DFT results

1. second structure of the Σ13(510) grain boundary in Cu: LDA (VASP, on a learned potential's structure, mesh ang: 45) GB energy 1.17 J/m2